Calculated properties

Rh<sub>4</sub>NiSr<sub>2</sub>As<sub>3</sub> in P-4m2, No. 115 was studied in r²SCAN, where its Bader volume averaged over Sr sites equals 16.9 Å³, its Bader volume averaged over Ni sites equals 13.8 Å³, its Bader volume averaged over Rh sites equals 19.3 Å³ and its Bader volume averaged over As sites equals 18.8 Å³.
Within r²SCAN, Sc2Au3In in P-3m1 is found to have a Bader volume averaged over Sc sites of 10.8 Å³, a Bader volume averaged over Au sites of 25.2 Å³ and a Bader volume averaged over In sites of 18.8 Å³.
Within r2SCAN+rVV10, C<sub>34</sub>H<sub>20</sub> in C2, No. 5 is found to have a Bader volume averaged over C sites of 12.3 Å³ and a Bader volume averaged over H sites of 6.5 Å³.
Within r2SCAN+U, V<sub>6</sub>O<sub>7</sub>F<sub>5</sub> in C2, No. 5 is found to have a Bader volume averaged over V sites of 7.9 Å³, a Bader volume averaged over O sites of 12.6 Å³ and a Bader volume averaged over F sites of 11.5 Å³.
CaBa<sub>3</sub>Si<sub>2</sub>O<sub>8</sub> in P-3m1, No. 164 was studied in r²SCAN, where its Bader volume averaged over Ba sites equals 23.6 Å³, its Bader volume averaged over Ca sites equals 10.9 Å³, its Bader volume averaged over Si sites equals 2.8 Å³ and its Bader volume averaged over O sites equals 15.8 Å³.
Within r²SCAN, NbAlCaO<sub>5</sub> in C2/c, No. 15 is found to have a Bader volume averaged over Ca sites of 12.5 Å³, a Bader volume averaged over Al sites of 3.5 Å³, a Bader volume averaged over Nb sites of 8.7 Å³ and a Bader volume averaged over O sites of 15.2 Å³.
Within r²SCAN, Ga<sub>3</sub>Zn<sub>3</sub>La in P2<sub>1</sub>/m, No. 11 is found to have a Bader volume averaged over La sites of 23.1 Å³, a Bader volume averaged over Zn sites of 16.2 Å³ and a Bader volume averaged over Ga sites of 19.8 Å³.
Sc<sub>6</sub>SbAs<sub>2</sub>Te<sub>3</sub> in C2/m, No. 12 was studied in r²SCAN, where its Bader volume averaged over Sc sites equals 12.0 Å³, its Bader volume averaged over Sb sites equals 36.9 Å³, its Bader volume averaged over As sites equals 31.9 Å³ and its Bader volume averaged over Te sites equals 37.8 Å³.
pentamagnesium digallide in C2/c, No. 15 was studied in r²SCAN, where its Bader volume averaged over Mg sites equals 9.0 Å³ and its Bader volume averaged over Ga sites equals 50.8 Å³.
Within r2SCAN+rVV10, CrK<sub>2</sub>S<sub>4</sub> in Pnma, No. 62 is found to have a Bader volume averaged over K sites of 20.4 Å³, a Bader volume averaged over Cr sites of 9.7 Å³ and a Bader volume averaged over S sites of 31.6 Å³.
Zn<sub>8</sub>Pt<sub>2</sub>Rh in Immm, No. 71 was studied in r²SCAN, where its Bader volume averaged over Rh sites equals 17.8 Å³, its Bader volume averaged over Pt sites equals 20.7 Å³ and its Bader volume averaged over Zn sites equals 12.4 Å³.
Within r²SCAN, GaIrNiHf in I-4m2, No. 119 is found to have a Bader volume averaged over Hf sites of 12.1 Å³, a Bader volume averaged over Ni sites of 13.0 Å³, a Bader volume averaged over Ir sites of 21.0 Å³ and a Bader volume averaged over Ga sites of 12.9 Å³.